First-principles data

r2SCAN+rVV10 predicts that a T-phase (P4mm) PbZr₀.₅Ti₀.₅O₃ (001) layer between two grounded Pd (001) contacts (17 cation planes thick, ending in PbO, ordered alloy, fcc Pd strained to fit the film, single domain, planes counted from the interface that the polarization points away from) (remark: not checked against measurements; an interface reacted) has an out-of-plane polar cation-anion offset in cation plane 7 of 0.50 Å, an out-of-plane polar cation-anion offset in cation plane 8 of 0.37 Å, an out-of-plane polar cation-anion offset in cation plane 9 of 0.50 Å, an out-of-plane polar cation-anion offset in cation plane 10 of 0.37 Å, an out-of-plane polar cation-anion offset in cation plane 11 of 0.50 Å and an out-of-plane polar cation-anion offset in cation plane 12 of 0.37 Å. DFT (r2SCAN) predicts that a Zn atom (bonded to 5 O at 1.99 to 2.21 Å) in amorphous In-Zn mixed oxide with a molar In-to-Zn ratio of 1:5 (pristine, quenched model 5) (remark: such values missed their lab check; a learned potential made the glass) has a quadrupole coupling C_Q of ⁶⁷Zn of 13.5 MHz and a field-gradient asymmetry η of 0.32. HSE06 on r2SCAN geometries predicts that an O atom (bonded to 3 In and 1 Zn at 1.94 to 2.57 Å) in amorphous indium gallium zinc oxide with an atomic ratio of In:Ga:Zn = 5:1:3 (pristine, quenched model 5) (remark: such values missed their lab check; a learned potential made the glass; the sign means little, as η is near 1) has a quadrupole coupling C_Q of ¹⁷O of -2.18 MHz. hybrid DFT (HSE06) gives m-phase Hf₀.₅Zr₀.₅O₂ (P21/c) containing germanium at 6.25% and cerium at 6.25% of all cations (fully relaxed, single Hf₁₄Zr₁₄Ge₂Ce₂O₆₄ SQS) (remark: not checked against measurements) a mean optical permittivity of 4.42. HISS predicts that Si on C's site near the interface of nitrided SiO2 on the polar faces of 4H-SiC (0.4 Å into the 4H-SiC from interface 2, the C face, (000-1), of 4H-SiC against nitrided SiO2, at a site bonded to 1 O + 3 Si) (remark: one site in one model; the same calculation in HSE06 missed its lab check) has a transition level above valence band of 4H-SiC (+1/0) of 0.20 eV. HSE06 on r2SCAN geometries gives an O atom (bonded to 2 In and 2 Zn at 2.01 to 2.24 Å) in amorphous In-Zn mixed oxide with a molar In-to-Zn ratio of 1:2 (pristine, quenched model 3) (remark: such values missed their lab check; a learned potential made the glass) a quadrupole coupling C_Q of ¹⁷O of -1.45 MHz. HSE06 on r2SCAN geometries predicts that a Ga atom (bonded to 4 O; 3.21 Å from the defect) at interstitial H (charge -1; as a hydroxyl; nearest metals Ga at 2.5 Å, Ga at 2.6 Å, Ga at 2.8 Å, Ga at 3.0 Å and Ga at 3.2 Å) in amorphous In-Ga mixed oxide with a molar In-to-Ga ratio of 1:5 (remark: such values missed their lab check; a learned potential made the glass; metals trap two of the electrons, and in HSE06 such forms are almost never as stable as charge +1; includes a lasting rearrangement of the glass) has a quadrupole coupling C_Q of ⁷¹Ga of -18.7 MHz. r2SCAN ΔSCF on r2SCAN+rVV10 geometries gives a C atom (bonded to 3 H and N; one of 8 alike) of intact adsorbed Hf(NMe2)4 on hydroxylated m-HfO₂(001) at a bridging OH coverage of 7.6 nm⁻² (coverage 0.95 × 10¹⁴ cm⁻²) (remark: its lab check passed, but had no case like this; at best metastable, as a reacted form is lower) a core-level C 1s binding energy (from the vacuum level of the adsorbate-free surface, calibrated to one measured line) of 290.36 eV. r2SCAN on r2SCAN+rVV10 geometries gives a surface O atom (bonded to 4 Mg, and to C of the adsorbate; 0.5 Å above the adsorbate-free surface's top heavy atom) beside intact adsorbed hexafluoroacetylacetone (enol) on clean MgO(100) surface (coverage 0.71 × 10¹⁴ cm⁻²) (remark: at best metastable, as a reacted form is lower; a bond of the surface opens) a Bader charge of O (ground state) of -1.37 e and a Bader charge of O (with the core hole, counting its charge) of -0.81 e. hybrid DFT (HSE06) gives an O vacancy in amorphous In-Si-Zn oxide (In:Si:Zn = 3:1:2) (Fermi level at the conduction band minimum, against ½O2) (remark: a learned potential made the glass; not checked against measurements; some of its traps are shallow in r2SCAN, and may ionise in a larger cell) a standard deviation over sites of the formation energy (charge 0) of 0.72 eV. r2SCAN+rVV10 gives perovskite SrZrO₃ with 1 substitutional Zn_Zr and 1 V_O in 8 formula units (stress-free P1 structure, lowest-energy arrangement identified) (remark: not checked against measurements) an effective coordination number of Zr of 5.8, a largest displacement of Zr from its ideal site of 0.18 Å, a mean bond length of Zn of 2.057 Å, a shortest bond of Zn of 2.009 Å, an effective coordination number of Zn of 5 and a largest displacement of Zn from its ideal site of 0.09 Å. optB88-vdW//rev-vdW-DF2 predicts that the elementary step HF* → F* + H* over the Si-terminated (210) surface of HfSi (cell axes b < c < a) (remark: not checked against measurements) has a reaction energy (each species adsorbed separately) of -1.45 eV. PBEsol on HSE06 geometries predicts that the tantalum interstitial in α-Al₂O₃ (charge 0, spin 1/2, about C1 symmetry, nucleus: Al with 6 O at 1.83 to 2.05 Å, 2.96 Å from the atom with the most spin) has a quadrupole coupling eQVzz/h of ²⁷Al of -5.39 MHz and a net spin on the atom (in its Voronoi cell) of 0.006 electrons. rev-vdW-DF2 gives H transfer from adsorbed CH₃CH(CH₂)NC(CH₂)NCH(CH₃)CH₃ to the Ni/Si-terminated NiSi(010) surface (unit cell with b < a < c) to give CH₃CH(CH₃)NC(CH₂)NCH(CH₂)CH₂* and H* (remark: not checked against measurements; the surface itself rearranges) a reaction energy (each species adsorbed separately) of 0.38 eV. HSE06 on r2SCAN+rVV10 geometries predicts that (Al, Nb)-codoped t-HfO₂ (P42/nmc) with dopants on 6.25% and 6.25% of cation sites, respectively (εxx = εyy = 0% referred to the polar phase's (001) plane, this phase's own lowest-energy orientation, one SQS realization, Hf₂₈Al₂Nb₂O₆₄) (remark: the same calculation in r2SCAN+rVV10 missed its lab check; the tetragonal cell is distorted, and is tetragonal only on average) has an energy relative to the polar Pca21 film of 22.7 meV per formula unit. HSE06 (partly with r2SCAN force constants) + T-matrix gives substitutional tungsten on the boron site in c-BP (charge state +1, 2 unpaired electrons) (remark: not checked against measurements; leaves out scattering by the defect's spin or reorientation; from a small supercell, whose images affect the defect strongly) a lowest resonant phonon-scattering frequency (sharp or broad, from the scattering phase shifts) of 2.6 THz. rev-vdW-DF2 gives the surface step COOH* → CO* + OH* on aluminum/copper-terminated η2-CuAl(001), cell axes b < c < a (remark: this method missed its lab check) an activation barrier from the adsorbed reactant of 0.64 eV. ωB97M-V//ωB97X-D3(BJ) predicts that the gas-phase abstraction Rh(EtCp)(chd) + OH → Rh(cyclo[C(CH2CH2)CHCHCHCH])(chd) + H2O (chd: 1,3-cyclohexadiene) has a Eckart tunneling factor at the highest transition state (100 °C) of 1, a Eckart tunneling factor at the highest transition state (200 °C) of 1, a Eckart tunneling factor at the highest transition state (300 °C) of 1 and a Eckart tunneling factor at the highest transition state (400 °C) of 1. HSE06//r2SCAN+rVV10 gives H-terminated 4H-SiC(0001) (one H per top Si) with 6.1 H per nm² replaced by Br (surface unit cell of 0.98 nm²) (remark: on the hexagonally stacked one of this polytype's two terraces; r2SCAN+rVV10 missed its lab check on level shifts) a shift of the vacuum level from the unmodified surface (against the potential deep in the slab) of 0.53 eV. ωB97X-D3(BJ) predicts that gaseous Sb(SMe)3⁻ (doublet, anion of: tris(methanethiolato)antimony) has a Hirshfeld charge on the Sb atom of 0.07 e, a least positive Hirshfeld charge on one methanethiolato ligand of -0.41 e, a most positive Hirshfeld charge on one methanethiolato ligand of -0.26 e, a Hirshfeld spin population on the Sb atom of 0.62, a lowest Hirshfeld spin population on one methanethiolato ligand of 0.07 and a highest Hirshfeld spin population on one methanethiolato ligand of 0.18. LAK on r2SCAN geometries predicts that a Ga atom (bonded to 4 O; 3.16 Å from the defect) at interstitial H (charge -1; as a hydroxyl; nearest metals Zn at 2.3 Å, Ga at 2.4 Å, Zn at 2.9 Å, Ga at 2.9 Å and Ga at 3.1 Å) in amorphous Ga-Zn oxide (Ga:Zn = 2:1) (remark: such values missed their lab check; a learned potential made the glass; metals trap two of the electrons; includes a lasting rearrangement of the glass) has a quadrupole coupling C_Q of ⁷¹Ga of -11.1 MHz. DFT (r2SCAN) gives hexagonal WC [P6̄m2, #187] (WC prototype, [0001] tensile loading, all other stresses zero) (remark: past the first instability in r2SCAN) a transverse strain (along [2-1-10], at 15% tensile strain) of -2.1 %, a transverse strain (along [2-1-10], at 17.5% tensile strain) of -2.4 %, a transverse strain (along [2-1-10], at 20% tensile strain) of -2.7 %, a transverse strain (along [2-1-10], at 22.5% tensile strain) of -3.1 %, a transverse strain (along [2-1-10], at 25% tensile strain) of -3.5 % and a transverse strain (along [2-1-10], at 27.5% tensile strain) of -3.9 %. HSE06 on r2SCAN geometries gives an O atom (bonded to 1 Ga and 2 Zn; to 1 Ga and 3 Zn without the defect; 3.24 Å from the defect) at an O vacancy (charge +2; the missing O was bonded to 2 Ga and 1 Zn; nearest metals Zn at 2.5 Å, Ga at 2.9 Å, Ga at 2.9 Å, Zn at 2.9 Å and Ga at 3.1 Å) in amorphous Ga-Zn oxide (Ga:Zn = 1:1) (remark: such values missed their lab check; a learned potential made the glass; includes a lasting rearrangement of the glass) a quadrupole coupling C_Q of ¹⁷O of 4.69 MHz. rev-vdW-DF2 gives (CH3)2NNH2 adsorbed on Ir(111) precovered with 2.9 PF3 per nm² (1.03 nm² cell) a net Bader charge on the adsorbate of 0.37 e, a work function change on adsorption of -1.14 eV and a highest harmonic wavenumber of the adsorbate of 3383 cm-1. hybrid DFT (HSE06) predicts that substitutional osmium on the titanium site in tetragonal TiSrO₃ (μ_tot(q = +2) = 2 μB, μ_tot(q = +1) = 3 μB) (remark: depends on the cell's size; may include a distortion of the host itself) has a mass-weighted displacement ΔQ between the charge states (+2/+1) of 1.54 amu^½ Å and a largest displacement of an atom between the charge states (+2/+1) of 0.07 Å. DFT-PBEsol gives the NiSi₂(597) surface (CaF2 type, unreconstructed, vicinal of (111), intact Si-Ni-Si terrace layer, 2nd lowest-energy edge (PBEsol, midpoint μ), min. CN = 5 at Si, ΔN_Si = +1 per period vs. bulk + terraces) (remark: not checked against measurements) a work function of 4.68 eV. ωB97M-V/SMD//B3LYP-D4 with no outer waters gives [Ce(C₂H₅O₇P₂)(H₂O)₆]⁰(aq) (dodecahedral, doublet, ligand bound by 2 phosphoryl O, protonated at alcohol O and phosphoryl O; ligand, in any protonation state: 1-hydroxyethane-1,1-diphosphonate) a lowest Wiberg bond order from Ce to the ligand's phosphoryl O of 0.51, a highest Wiberg bond order from Ce to the ligand's phosphoryl O of 0.57, a lowest Wiberg bond order from Ce to water of 0.26 and a highest Wiberg bond order from Ce to water of 0.28. hybrid DFT (HSE06) gives Ti on Al's site in zinc-blende AlAs [F-43m] (in its lowest form at each charge) (remark: not checked against measurements) a relaxation volume (charge 0) of 5.9 Å³, a slope of the formation energy with tensile biaxial strain in the (001) plane (charge 0, minimum over orientations) of -38 meV/%, a slope of the formation energy with tensile biaxial strain in the (001) plane (charge 0, maximum over orientations) of -11 meV/%, a slope of the formation energy with tensile strain under uniaxial stress along [110] (charge 0, minimum over orientations) of -19 meV/% and a slope of the formation energy with tensile strain under uniaxial stress along [110] (charge 0, maximum over orientations) of -6 meV/%. DD-PBE0 on HSE06 geometries gives substitutional tellurium on the oxygen site in β-Ga₂O₃ [C2/m, #12] (charge +1, spin 1/2, on the O site with 3 Ga at a mean 1.91 Å, about Cs symmetry, nucleus: Ga with 5 O at 1.90 to 2.14 Å and 1 Te at 2.53 Å, 2.53 Å from the atom with the most spin, mean of 2 alike) (remark: this charge is never the stable one; the isotropic part lacks core polarization) an isotropic ⁶⁹Ga hyperfine coupling a of 23.5 MHz and an axial ⁶⁹Ga hyperfine coupling b (A∥ = a + 2b) of 4.49 MHz. DFT (r2SCAN) gives near-interface N vacancy in Si₂N₂O/Si(001) (interface 1, depth 2.4 Å into a-Si₂N₂O, 3 silicon neighbors) (remark: one site in one model; one charge is only metastable; the defect moves or rebonds away from this site; the same calculation in HSE06 missed its lab check) a transition level above valence band of Si (+1/0) of 1.32 eV and a transition level above valence band of Si (+1/-1) of 0.95 eV. DFT (r2SCAN) predicts that tetragonal Al₃Nb [I4/mmm, #139] (D0₂₂ type, tensile loading along [001] superimposed on 4 GPa hydrostatic pressure held fixed, remaining stresses relaxed, stress and strain referred to the pressurized reference state) has a transverse strain (along [100], at 1% tensile strain) of -0.1 %, a transverse strain (along [100], at 2.5% tensile strain) of -0.3 %, a transverse strain (along [100], at 5% tensile strain) of -0.6 %, a transverse strain (along [100], at 7.5% tensile strain) of -0.8 %, a transverse strain (along [100], at 10% tensile strain) of -1.0 % and a transverse strain (along [100], at 12.5% tensile strain) of -1.2 %. r2SCAN+rVV10 predicts that diffusion of the interstitial O along the coincidence interface of Si-terminated CoSi2(111) with two sheets of graphene (cell matching 3:7, misorientation 10.9°, strain on graphene 0.1%/0.1%) (remark: the same calculation in r2SCAN missed its lab check; an idealized interface) has a migration barrier (along [-101]) of 0.58 eV, a migration barrier (along [1-21]) of 0.58 eV, a migration barrier in the easiest direction minus the bulk's of -0.56 eV and a migration barrier in the easiest direction minus the bulk's, plus the segregation energy of -2.07 eV.